Simulation summary

r2SCAN meta-GGA gives the point defect Pt(Au) (14-fold site) in monoclinic Zn4Au8Ba (space group C2/m) (1 out of 16) a ΔE_sub of -0.25 eV.
optB86b-vdW gives the point defect S(O) (site 1 of 4) in monoclinic NbGaO4 (space group C2/m) (1 out of 24) (remark: doubtful: it includes the strain energy of another functional's geometry) a ΔE_sub of 4.06 eV.